LDA run on Zn2SrBa3O6 [#5] (remark: doubtful: it includes the strain energy of another functional's geometry) finished: ΔE_f = -2.6 eV per atom
SevenNet-l3i5 (machine-learned potential) run on Ga3FeSc3Ge2 [#189], (10-10) biaxial strain, ε = -1% finished: atomic volume = 17 Å^3/atom
PBEsol run on ZnCuAgGeTe4 [#82] finished: ΔE_f = -0.1 eV per atom
PET-OMAD-S+D3(BJ) (machine-learned potential) run on CF4 [#15], under 8 GPa (remark: without LO-TO splitting) finished: ω_max(Γ) = 1293 1/cm
HSE06 run on TiZr3O8 [#215] finished: unit-cell parameter a = 5.063 Å, calculated density = 5.751 g/cm3, mean distance to the closest neighbouring atom = 1.994 Å, minimum first-shell coordination distance d_min of O = 1.850 Å, d_max from O to its first coordination shell = 2.096 Å
r²SCAN run on NiCoCaGe2 [#119], (001) biaxial strain, ε = -1% finished: net magnetic moment μ = 0.2 μ_B/atom
r²SCAN run on CdCa2BaSi2O8 [#164] finished: ΔE_f = -3.0 eV per atom
PBEsol run on Bi2SnHg [#221] finished: atomic volume = 28 Å^3/atom
vdW-DF3-opt2 run on Sn3SeTe2 [#164], +1% strain applied along the [0001] axis finished: elastic strain energy = 0.403 meV/atom, uniaxial stress σ (positive in tension) = 0.445 GPa
PET-OMat-S (machine-learned potential) run on Ni3IrTi4 [#166] (remark: without LO-TO splitting) finished: ω_max(Γ) = 261 1/cm
r²SCAN run on Sn2Sb2Te3S2 [Cm] finished: unit-cell parameter a = 13.70 Å, cell length b = 6.012 Å, unit cell dimension c = 9.638 Å, calculated density = 5.376 g/cm3, mean distance to the closest neighbouring atom = 2.754 Å, conventional-cell β = 133.7 °
PBEsol+SOC run on Fe2CuSe4 [#12] finished: largest magnitude of the atomic orbital moment μ_L = 0.088 μ_B
LDA run on HfMnC [P-62m] finished: calculated energy band gap = 0.0 eV
v2-sregTM run on Co2Pt [C2/m], spins ferromagnetic finished: density of states within about 0.4 eV of the Fermi energy = 1.009 states/eV per atom, spin polarization near E_F = -60.59 %, largest single-site spin moment (m_max) = 1.840 μ_B
revTPSS run on In3NiAu3Pd2 [#189], under 5 GPa finished: density of states within about 0.2 eV of the Fermi energy = 0.381 states/eV per atom
PBEsol run on CuCa2Ge2 [#12], +1% strain along the [100] axis, no transverse cell relaxation finished: density of states within about 0.2 eV of the Fermi energy = 0.321 states/eV per atom, elastic strain energy = 0.555 meV/atom, uniaxial stress σ (positive in tension) = 1.074 GPa
OFR2 run on Pb2CdPd3Y3 [#38] finished: density of states within about 0.2 eV of the Fermi energy = 0.588 states/eV per atom
r²SCAN run on AlMoNbC [#164] finished: atomic volume = 14 Å^3/atom
rev-vdW-DF2 run on C4H5BrAtN3 [P-1] (remark: doubtful) finished: hole effective mass m_h* harmonically averaged over directions = 4.273 m_0
PBEsol run on Fe2Zr2Ta3 [#12], (001) biaxial strain, ε = +2.4% finished: density of states within about 0.2 eV of the Fermi energy = 1.014 states/eV per atom, elastic strain energy = 8.528 meV/atom, avg. in-plane stress (+ = tension) = 2.728 GPa
SCAN+rVV10 run on NiRh2Cs2S4 [#63] finished: net magnetic moment μ = 0.2 μ_B/atom
r²SCAN run on Ni4VMg3 [#166], -1.6% strain applied along the [11-20] axis finished: atomic volume = 13 Å^3/atom
LDA run on Cu2Zr2GeSiSb2 [#115] finished: ΔE_f = -0.5 eV per atom
TPSS run on PbBaNCl [#25], under 6 GPa finished: density of states within about 0.2 eV of the Fermi energy = 0.224 states/eV per atom, Fermi-surface average of v_F = 4.695 10⁵ m/s